{"formula": "rhombohedral WS2", "xc": "PET-OMat-S (machine-learned potential)", "remark": "doubtful: it includes the strain energy of another functional's geometry", "formation energy [eV atom⁻¹]": -0.81, "lab value": "WS2 (P63/mmc): formation enthalpy = -62 kcal/mol (298 K)"}
{"formula": "CrFePt2Ni4", "sg": "Pmmm, orthorhombic", "xc": "DFT-PBEsol", "remark": "doubtful: it includes the strain energy of another functional's geometry", "formation energy [eV atom⁻¹]": -0.13}
{"formula": "LaTe2", "sg": "Pmmn, orthorhombic", "xc": "SevenNet-0 (machine-learned potential)", "remark": "doubtful: it includes the strain energy of another functional's geometry", "formation energy [eV atom⁻¹]": -1.44}
{"formula": "ordered Si3.5Ge1.5C2", "sg": "R3m, rhombohedral", "xc": "DFT (LDA)", "formation energy [eV atom⁻¹]": 0.20}
{"formula": "Ag2Mn2Ge2O7", "sg": "Ama2, orthorhombic", "xc": "PBE+U", "formation energy [eV atom⁻¹]": -1.65}
{"formula": "ZnSe", "xc": "PET-OMat-S+D3(BJ) (machine-learned potential)", "formation energy [eV atom⁻¹]": -0.66, "lab value": "formation enthalpy = -163.2 kJ/mol (298 K)"}
{"formula": "InBN2", "sg": "R-3m, rhombohedral", "xc": "PET-MAD-S 1.6 (machine-learned potential)", "formation energy [eV atom⁻¹]": 0.85}
{"formula": "GeNb3C3Sn", "sg": "Pm, monoclinic", "xc": "DFT-PBEsol", "formation energy [eV atom⁻¹]": 0.39}